Calculated properties

When AlMe3 adsorbed on α-cristobalite SiO2(101) with 4.9 Si-H per nm² (molecular adsorption, coverage 0.61 nm⁻²) is calculated with ωB97M-V//r2SCAN+rVV10 (remark: not checked against measurements), the adsorption energy (against half a free Al2Me6 molecule) is -0.15 eV.
When atomic H on the Al/Rh-terminated RhAl(110) surface (1.3 H atoms/nm², most stable site) is calculated with RPBE on rescaled rev-vdW-DF2 geometries (remark: the same calculation in rev-vdW-DF2 missed its lab check on pure metals), the adsorption energy (H taken from gaseous ½ H2, negative if exothermic) is -0.31 eV.
When AlCl₃ on C-type (bixbyite) In₂O₃(111) after fluorination to 3.4 bridging F per square nanometre (molecular adsorption, coverage 0.56 nm⁻²) is calculated with rev-vdW-DF2//r2SCAN+rVV10 (remark: not checked against measurements; a bond of the surface opens), the adsorption energy (against half a free Al2Cl6 molecule) is -1.77 eV.
We ran HSE06-D3//r2SCAN+rVV10 on AlMe3 adsorbed on fluorinated bixbyite Y2O3(111), with 3.1 bridging F per nm² (coverage 0.52 per nm², intact) (remark: not checked against measurements) and found that its adsorption energy (against half a free Al2Me6 molecule) is -2.18 eV.
When AlCl₃ on clean amorphous InGaZnO₄ (molecular adsorption, coverage 0.86 nm⁻²) is calculated with rev-vdW-DF2//r2SCAN+rVV10 (remark: not checked against measurements; one small patch, and a learned potential made the glass), the adsorption energy (against half a free Al2Cl6 molecule) is -2.73 eV.
We ran RPBE on rescaled rev-vdW-DF2 geometries on an adsorbed O atom on the Al(111) surface (2.0 O/nm², most stable site) (remark: the same calculation in rev-vdW-DF2 missed its lab check on pure metals) and found that its adsorption energy (O taken from gaseous H2O minus H2, negative if exothermic) is -1.58 eV.
We ran rev-vdW-DF2 on r2SCAN+rVV10 geometries on one Cl2 molecule on free-standing monolayer h-BN with a four-atom hole (one N and its three neighbours) whose 6 rim atoms are replaced by O (remark: r2SCAN+rVV10 missed its lab check on the few such cases measured) and found that its adsorption energy (in its physisorption well, negative if bound) is -0.265 eV and its energy relative to the free gas (in its well within the opening) is 1.26 eV.
We ran r2SCAN+rVV10 on AlMe3 adsorbed on Cu(100), with half a layer of Cl in fourfold hollows (c(2×2)) (coverage 0.99 per nm², intact) (remark: not checked against measurements) and found that its adsorption energy (against half a free Al2Me6 molecule) is 0.05 eV.
We ran rev-vdW-DF2//r2SCAN+rVV10 on AlMe2Cl adsorbed on bare Ge(111), with adatoms and rest atoms (2×2) (molecular adsorption, coverage 0.60 nm⁻²) (remark: the same calculation in r2SCAN+rVV10 missed its lab check) and found that its adsorption energy (against half a free [AlMe2Cl]2 molecule) is -0.32 eV.
We ran rev-vdW-DF2 on r2SCAN+rVV10 geometries on one NH3 molecule on free-standing graphene with a six-atom hole (one ring) whose 6 rim atoms are replaced by N (remark: r2SCAN+rVV10 missed its lab check on the few such cases measured) and found that its adsorption energy (in its physisorption well, negative if bound) is -0.370 eV.
When trimethylaluminium on clean Re(0001) (molecular adsorption, coverage 0.95 nm⁻²) is calculated with rev-vdW-DF2 (remark: the same calculation in r2SCAN+rVV10 missed its lab check), the adsorption energy (against half a free Al2Me6 molecule) is -1.36 eV.
When clean alpha-phase MoO₃(010) substrate after AlCl₃ adsorption (molecular adsorption, coverage 0.77 nm⁻²) is calculated with HSE06-D3//r2SCAN+rVV10 (remark: not checked against measurements), the adsorption energy (against half a free Al2Cl6 molecule) is -0.38 eV.